r2SCAN+rVV10 predicts that ZrTiSnS6 [P3m1] (+1% uniaxial strain along [11-20]) has a theoretical minimum vertical band gap of 0.714 eV. HSE06 predicts that zinc-blende cadmium(II) telluride [F-43m] has a theoretical minimum vertical band gap of 1.519 eV. Measurements on it find a band gap of 1.56 eV (zincblende, 300 K).